* RuRh (R-3m), (11-20) surface, 8.0 Å film: PBEsol density of states within about 0.2 eV of the Fermi energy 1.442 states/eV per atom
* NiAg₃ intermetallic (P4/mmm, No. 123), (110) surface, 6.0 Å thin film: PBEsol (remark: doubtful) density of states within about 0.2 eV of the Fermi energy 0.738 states/eV per atom
* Ag, (001) surface, 6.1 Å thin film: LDA (VWN) density of states within about 0.2 eV of the Fermi energy 0.342 states/eV per atom
* dhcp Co, (0001) surface, 4.0 Å thin film: AM05 density of states within about 0.2 eV of the Fermi energy 0.760 states/eV per atom, spin polarization near the Fermi level -54.56 %, largest local spin magnetic moment μ_spin 1.643 μB
* TiWCr₂C₂ (titanium tungsten chromium carbide) (P4mm, No. 99), (110) surface, 8.5 Å thin film: RPBE (remark: doubtful) density of states within about 0.2 eV of the Fermi energy 0.693 states/eV per atom
* AgCu₂Sn intermetallic (P6̄m2, No. 187), (112̄0) surface, 6.1 Å thin film: rev-vdW-DF2 (remark: doubtful: the cells may differ in a second way, such as a distortion that only some of them made, so their differences needn't come from the stated change) density of states within about 0.2 eV of the Fermi energy 0.451 states/eV per atom
* BaSi₂ (barium silicide) (P6/mmm, No. 191), (112̄0) surface, 10.2 Å thin film: PBE density of states within about 0.2 eV of the Fermi energy 0.321 states/eV per atom
* Ca2N (R-3m): LDA density of states within about 0.2 eV of the Fermi energy 0.306 states/eV per atom, Fermi velocity averaged over the Fermi surface 4.538 10⁵ m/s
* MnP-type PtSi, (100) surface, 16.8 Å thin film: PBEsol (remark: doubtful: the k-mesh, or the interpolation on it, may be too coarse) density of states within about 0.2 eV of the Fermi energy 0.312 states/eV per atom
* L12 InLa₃, (111) surface, 8.8 Å thin film: PBE density of states within about 0.2 eV of the Fermi energy 1.397 states/eV per atom
* ZrTi2N3 (P-3m1): r2SCAN density of states within about 0.2 eV of the Fermi energy 0.362 states/eV per atom
* ordered NiS₀.₅Te₀.₅ (R3m, No. 160), nanosheet, 4-layer: LDA density of states within about 0.2 eV of the Fermi energy 0.599 states/eV per atom
* FeS (iron sulfide) (Pnma, No. 62), (001) surface, 11.1 Å thin film: r2SCAN (remark: doubtful) density of states within about 0.2 eV of the Fermi energy 0.612 states/eV per atom
* SrScSn2Si2 (Amm2), (010) surface, 6.4 Å film: PBEsol density of states within about 0.2 eV of the Fermi energy 0.552 states/eV per atom
* CoPtAgAl (F-43m): PBEsol (remark: doubtful) density of states within about 0.2 eV of the Fermi energy 0.882 states/eV per atom, largest local spin magnetic moment μ_spin 0.859 μB
* CoSi₂ (cobalt silicide), (111)-oriented slab, thickness ≈ 9 Å, V substituted for the outermost Si: PBEsol density of states within about 0.2 eV of the Fermi energy 0.497 states/eV per atom
* Co₃B (cobalt boride) (Pnma, No. 62), (100) surface, 7.6 Å thin film: PBEsol density of states within about 0.2 eV of the Fermi energy 0.997 states/eV per atom, spin polarization near the Fermi level -60.69 %, largest local spin magnetic moment μ_spin 1.552 μB
* CuIn₂ intermetallic (C2/m, No. 12): LDA density of states within about 0.2 eV of the Fermi energy 0.355 states/eV per atom, Fermi velocity averaged over the Fermi surface 10.80 10⁵ m/s
* W₂MoN₃ (tungsten molybdenum nitride) (Cm, No. 8), (010) surface, 7.2 Å thin film: r2SCAN+D3(BJ)-ATM density of states within about 0.2 eV of the Fermi energy 0.537 states/eV per atom
* TiMoTe₄ (titanium molybdenum telluride) (Pmn2₁, No. 31), nanosheet, 2-layer: vdW-DF-cx density of states within about 0.2 eV of the Fermi energy 0.651 states/eV per atom
* Re₃Co intermetallic (P6₃/mmc, No. 194), (101̄0) surface, 9.2 Å thin film: LDA density of states within about 0.2 eV of the Fermi energy 0.893 states/eV per atom
* CNNbTi (R3m, No. 160), (112̄0) surface, 9.3 Å thin film: PBE density of states within about 0.2 eV of the Fermi energy 0.373 states/eV per atom
* L12 Pd3Fe (Pm-3m), (111) surface, 8.8 Å film: PBE (remark: doubtful) density of states within about 0.2 eV of the Fermi energy 0.828 states/eV per atom, spin polarization near the Fermi level -41.19 %
* As₃F₃Ni₂P₂ (Cm, No. 8), nanosheet, 1L nanosheet: rev-vdW-DF2 (remark: doubtful) density of states within about 0.2 eV of the Fermi energy 0.215 states/eV per atom
* CuAuSn intermetallic, (001)-oriented slab, thickness ≈ 13 Å, In substituted for the outermost Sn: PBEsol density of states within about 0.2 eV of the Fermi energy 0.405 states/eV per atom
* Ti₃CoPd₂Ge₃ (titanium cobalt palladium germanide) (Amm2, No. 38), (110) surface, 3.5 Å thin film: PBE density of states within about 0.2 eV of the Fermi energy 0.929 states/eV per atom
* CCr₂NNb₂ (P4mm, No. 99), (110) surface, 4.3 Å thin film: PBE (remark: doubtful) density of states within about 0.2 eV of the Fermi energy 0.571 states/eV per atom
* rutile O₂V (P4₂/mnm, No. 136), (100) surface, 11.3 Å thin film: PBE density of states within about 0.2 eV of the Fermi energy 0.443 states/eV per atom, spin polarization near the Fermi level 92.42 %, largest local spin magnetic moment μ_spin 1.290 μB
* Li₂FeNiO₄ (lithium iron nickel oxide) (I4̄m2, No. 119), (100) surface, 5.9 Å thin film: LDA density of states within about 0.2 eV of the Fermi energy 0.537 states/eV per atom, spin polarization near the Fermi level -52.53 %, largest local spin magnetic moment μ_spin 2.666 μB
* SrCa₅ intermetallic (C2/m, No. 12), (100) surface, 9.7 Å thin film: r2SCAN density of states within about 0.2 eV of the Fermi energy 1.442 states/eV per atom
* AsIn₂N (P3m1, No. 156): PBEsol density of states within about 0.2 eV of the Fermi energy 0.197 states/eV per atom
* Ge3Sn (R3m): optB86b-vdW density of states within about 0.2 eV of the Fermi energy 0.084 states/eV per atom